Calculated properties

With HSE06, we obtain for Ru2MnMoTa2 (No. 107) a D(E) averaged from about 0.4 eV below to about 0.4 eV above E_F of 0.538 states/eV per atom.

With r2SCAN, we obtain for Cu-site Ag in infinite-layer CuSrO2 (No. 123) (sublattice concentration 1/8) a D(E) averaged from about 0.4 eV below to about 0.4 eV above E_F of 0.176 states/eV per atom.

With HSE06, we obtain for a neutral Ca-on-Mn antisite defect in Mn2CaBaO5 (No. 123) (supercell of 36 atoms) (remark: not the ground state) a D(E) averaged from about 0.4 eV below to about 0.4 eV above E_F of 0.090 states/eV per atom, a spin polarization P close to the Fermi level of 100 %, a net spin magnetisation per cell of 27 μB and a largest local magnetic moment (spin contribution) of 3.475 μB.

Calculations on Ag2Au (No. 70) with rev-vdW-DF2 yield a D(E) averaged from about 0.4 eV below to about 0.4 eV above E_F of 0.289 states/eV per atom.

With MS-PBEl, we obtain for a neutral Co-on-Cr antisite defect in Co5CrAs (No. 123) (supercell of 28 atoms) (remark: doubtful) a D(E) averaged from about 0.4 eV below to about 0.4 eV above E_F of 0.825 states/eV per atom, a spin polarization P close to the Fermi level of -60.17 %, a net spin magnetisation per cell of 14.65 μB and a largest local magnetic moment (spin contribution) of 2.105 μB.

Calculations on a neutral Ni-on-Pt antisite (next to 7 Al and 1 Ni) in Pt3NiCuAl7 (Amm2) (24-atom cell) with WC yield a D(E) averaged from about 0.4 eV below to about 0.4 eV above E_F of 0.393 states/eV per atom.

Calculations on the neutral He interstitial in BiInTi6 (No. 200) (supercell of 32 atoms) with r2SCAN+D3(BJ)-ATM yield a D(E) averaged from about 0.4 eV below to about 0.4 eV above E_F of 1.341 states/eV per atom.

With PBEsol, we obtain for Yb-site Ti in cubic Laves phase Co2Yb (Ti doping level: 25%) (remark: doubtful; 4f moments left out) a D(E) averaged from about 0.4 eV below to about 0.4 eV above E_F of 1.286 states/eV per atom, a spin polarization P close to the Fermi level of -33.69 % and a net spin magnetisation per cell of 4.228 μB.

With LDA, we obtain for Ni6Sb (No. 123) a D(E) averaged from about 0.4 eV below to about 0.4 eV above E_F of 1.343 states/eV per atom, a spin polarization P close to the Fermi level of -38.55 % and a largest local magnetic moment (spin contribution) of 0.593 μB.

Calculations on PdRb2F5 (No. 123) with rev-vdW-DF2 yield a D(E) averaged from about 0.4 eV below to about 0.4 eV above E_F of 0.085 states/eV per atom.

Calculations on a neutral Zn monovacancy in Al3Zn2La2 (No. 11) (supercell of 28 atoms) with r2SCAN yield a D(E) averaged from about 0.4 eV below to about 0.4 eV above E_F of 0.632 states/eV per atom.

Calculations on Al8N4P2SbAs (No. 6) with TM yield a D(E) averaged from about 0.4 eV below to about 0.4 eV above E_F of 0.184 states/eV per atom.